Simulation summary

According to HSE06, an O vacancy with added 2 H near the interface of HfO2/SiO2 on Si(001) (model 2) (0.0 Å into the Si from interface 1, the upper (001) face of Si against SiO2) (remark: one site in one model; one charge is only metastable; this method missed its lab check) has a +2/0 trap level above the silicon valence band edge of -0.38 eV and a +1/0 trap level above the silicon valence band edge of -1.27 eV.